DFT results

At the PBEsol level, the (100) facet of rutile-type SiO2 (6.3 Å thick) shows an ionization potential (IP) of 8.74 eV. In experiments on SiO2 (amorphous), the ionisation energy is 9.4 eV.
According to HSE06@PBE, the (10-11) surface of GaInO3 (space group R-3) (8.6 Å film) has an ionization potential (IP) of 7.79 eV.